DFT results

[r2SCAN+rVV10] hydroxylated α-cristobalite SiO2(101) (single silanols, 4.9 OH/nm²), band of the torsion of OH bonded to Si (mixed with the bend of MoH bonded to two N and O; the highest in wavenumber of 3 such; one mode per cell) at the reacting site after the step O-Mo(NMe2)3* → O-MoH(NMe2)2* + MeN=CH2 (earlier: Mo(NMe2)4 binds at O-H and loses NMe2 as HNMe2), 1.6 nm² surface cell (remark: such values missed their lab check in r2SCAN+rVV10; the product may have lower forms): harm. freq. = 630 cm-1, harmonic freq. (deuterated, H → D) = 451 cm-1